* scandium arsenide contact to cadmium selenide (10-10): r2SCAN interfacial energy σ -0.0839 J/m2
* Sc3Si5 on ZnS(110): r2SCAN interfacial energy σ -0.00188 J/m2
* silver contact to aluminum arsenide (110): r2SCAN interfacial energy σ 1.00 J/m2
* CoAl on GaAs(001): r2SCAN interfacial energy σ 1.19 J/m2
* tungsten digermanide contact to cadmium selenide (0001): r2SCAN interfacial energy σ 0.999 J/m2
* In on InAs(110): r2SCAN interfacial energy σ 0.377 J/m2
* sodium contact to aluminum phosphide (110): r2SCAN interfacial energy σ 0.0461 J/m2
* Hf3Si2 on ZnTe(110): r2SCAN interfacial energy σ 1.05 J/m2
* Ti<sub>5</sub>Ge<sub>3</sub> contact to SiGe(110): r2SCAN interfacial energy σ 0.590 J/m2
* ZrSi2 on Si(110), with segregated Se: r2SCAN interfacial energy σ 0.908 J/m2
* Ca on Ga2AsP(001): r2SCAN interfacial energy σ -2.99 J/m2
* Cu/Pb interface: r2SCAN interfacial energy γ 0.447 J/m2, work of separation W<sub>sep</sub> 1.42 J/m2
* Sc<sub>3</sub>Si<sub>5</sub> contact to In<sub>2</sub>AsP(001): r2SCAN interfacial energy σ 0.0428 J/m2
* GdSi on AlP(110): r2SCAN interfacial energy σ -0.531 J/m2
* Li on CdTe(001): r2SCAN interfacial energy σ -3.09 J/m2
* Gd<sub>3</sub>Si<sub>5</sub> contact to indium arsenide (001): r2SCAN interfacial energy σ -0.00717 J/m2
* Ga on InGaP2(110): r2SCAN interfacial energy σ 0.611 J/m2
* iridium contact to InAlAs<sub>2</sub>(001): r2SCAN interfacial energy σ 0.723 J/m2
* zirconium disilicide contact to Ga<sub>2</sub>AsSb(001): r2SCAN interfacial energy σ 0.00214 J/m2
* Y<sub>3</sub>Si<sub>5</sub> contact to gallium arsenide (001): r2SCAN interfacial energy σ -0.290 J/m2
* tantalum contact to silicon(111): r2SCAN interfacial energy σ 0.194 J/m2
* thallium contact to Ga<sub>2</sub>AsP(001): r2SCAN interfacial energy σ 0.790 J/m2
* Lu3Si5 on ZnSe(110): r2SCAN interfacial energy σ -0.142 J/m2
* purple plague contact to aluminum antimonide (001): r2SCAN interfacial energy σ 0.848 J/m2